According to GGA-PBE, Ti₂CSn MAX phase has a mean atomic volume of 15.1 Å³ per atom.
At the MACE-MPA-0 (machine-learned potential) level, CdB₂HfO₆ [R3̄, No. 148] (ε_biax = +0.8% in the (0001) plane) shows a mean atomic volume of 11.3 Å³ per atom.